* LaRh₂PtB (P4/mmm, #123): DFT-r2SCAN lowest zone-centre optic mode frequency (negative when imaginary) 58.54 1/cm